{"compound": "amorphous In-Ga-Zn oxide (In:Ga:Zn = 3:2:1)", "system": "In atom (with a share of the trapped electrons; neighbours O at 2.18, 2.18, 2.19 and 2.37 Å; nearest metal Ga at 2.68 Å; 1.85 Å from the defect) at an O vacancy holding one H (charge -1; as H on metal; the missing O was bonded to 1 In, 2 Ga and 1 Zn; nearest metals Ga at 1.8 Å, In at 1.9 Å, Ga at 2.3 Å, Zn at 2.3 Å and Ga at 3.5 Å)", "method": "LAK ΔSCF on r2SCAN geometries", "remark": "not checked against measurements; a learned potential made the glass; metals trap two of the electrons, and in HSE06 such forms are almost never as stable as charge +1; without the cell's charged background, about 0.2 eV higher per unit of positive charge", "core-electron binding energy shift ΔCEBE of In 3d from the In mean in the defect-free film [eV]": -0.12}
{"compound": "amorphous indium zinc oxide with an atomic In:Zn ratio of 2:1", "system": "In atom (neighbours O at 2.01, 2.15, 2.35, 2.36 and 2.50 Å; H at 1.76 Å; nearest metal Zn at 3.07 Å; 1.76 Å from the defect) at an O vacancy holding one H (charge -1; as H on metal; the missing O was bonded to 3 In and 1 Zn; nearest metals In at 1.9 Å, In at 2.1 Å, In at 2.6 Å, Zn at 2.7 Å and In at 2.9 Å)", "method": "LAK ΔSCF on r2SCAN geometries", "remark": "not checked against measurements; a learned potential made the glass; it may ionize in a larger cell; metals trap two of the electrons, and in HSE06 such forms are almost never as stable as charge +1; without the cell's charged background, about 0.2 eV higher per unit of positive charge", "core-electron binding energy shift ΔCEBE of In 3d from the In mean in the defect-free film [eV]": -0.25}